GaF3(01-12) at its fivefold site, ligand transfer F* + Hhfac → hfac* + HF, which hands hfac to a top Ga atom (originally bonded to 5 F), 2.01 nm² cell; r2SCAN+rVV10; Bader charge of the reacting F atom at the transition state -0.73 e; Bader charge of the reacting H atom at the transition state 0.73 e
(11-20) facet of α-AlF<sub>3</sub>, ligand transfer F* + AlCl(CH3)2 → Cl* + AlF(CH3)2, which hands Cl to a top Al atom (originally bonded to 5 F), 1.39 nm^2 surface supercell; r2SCAN+rVV10; Bader charge of the reacting F atom at the transition state -0.92 e; Bader charge of the reacting Cl atom at the transition state -0.81 e